Simulation summary

PBEsol ΔSCF on r2SCAN geometries gives an added Y atom (bonded to 6 O at 2.16 to 2.33 Å and 1 Mo at 3.56 Å; 3.0 Å into the monoclinic HfO2(010) from the electrode's outer plane) at Y on Hf's site (3.0 Å into the monoclinic HfO2(010) from the electrode's outer plane) in a stack of monoclinic HfO2(010) sandwiched between Mo(110) electrodes with 5.6 additional O atoms/nm² (remark: atoms' shifts narrowly missed their lab check; one small model of the interface; atoms move off their sites; the oxide's binding energies are probably too high) an Y 3d binding-energy shift from gaseous YF3 (Fermi-level reference for the solid, vacuum-level reference for the gas) of -8.78 eV.